Calculations on H₂O on PF₃/Ru(0001) at a precoverage of 2.9 PF₃/nm² (surface cell area 1.02 nm²) with rev-vdW-DF2 yield a shortest bond from adsorbate O to surface Ru of 2.27 Å and a O-H bond length within the adsorbate of 0.98 Å.